Calculated properties

Formula; System; Functional; Remark; Result
Ge(111) surface with every top-layer Ge atom singly H-terminated; reaction Ge-H* + HfCl4 → Ge-HfCl3* + HCl (ligand exchange on a hydrogen-ended surface), 1.25 nm² supercell; r²SCAN+rVV10; -; "TS distance between the H and Cl atoms that become bonded 1.42 Å; TS distance between the Hf and Ge atoms that become bonded 2.88 Å; TS bond length of the Ge–H bond that is cleaved 2.12 Å; TS bond length of the Hf–Cl bond that is cleaved 2.65 Å; lower-bound estimate of the transition structure's imaginary frequency 198 cm^-1"
H:Si₀.₅Ge₀.₅(100)-2×1 (two H per dimer, one on each atom); reaction Si-H* + BCl3 → Si-BCl2* + HCl (ligand exchange on a hydrogen-ended surface), 1.22 nm² supercell; r²SCAN+rVV10; one random arrangement of the alloy; "TS distance between the H and Cl atoms that become bonded 1.57 Å; TS distance between the B and Si atoms that become bonded 2.15 Å; TS bond length of the Si–H bond that is cleaved 1.90 Å; TS bond length of the B–Cl bond that is cleaved 2.33 Å; lower-bound estimate of the transition structure's imaginary frequency 671 cm^-1"
2×1-reconstructed Si(100) with OH and H sharing each dimer and no alternation of the OH side along the row; "reaction O-H* + O-AlCl2* → (O)2AlCl* + HCl (later ligand exchange; following O-H* + AlCl3 → O-AlCl2* + HCl; the grafted Al is bonded to one O and one OH of the surface), 1.18 nm² supercell"; r²SCAN+rVV10; -; "TS distance between the H and Cl atoms that become bonded 1.33 Å; TS bond length of the O–H bond that is cleaved 1.81 Å; TS bond length of the Al–Cl bond that is cleaved 2.45 Å; lower-bound estimate of the transition structure's imaginary frequency 172 cm^-1"
amorphous SiO2 with 4.1 OH per nm²; reaction O-H* + SiHCl3 → O-SiHCl2* + HCl, 1.45 nm² cell; r²SCAN+rVV10; "one patch of a glass that a learned potential made; the reference surface relaxed to a lower form; the slab has a lower form"; "H–Cl separation at the saddle point for the bond that forms 2.19 Å; Si–O separation at the saddle point for the bond that forms 1.76 Å; dTS(O–H) of the bond cleaved in the reaction 1.02 Å; dTS(Si–Cl) of the bond cleaved in the reaction 2.87 Å; lower bound on the imaginary frequency along the reaction coordinate at the transition state 71 cm^-1; zero-point energy of the transition state less that of the separated reactants 0.00 eV"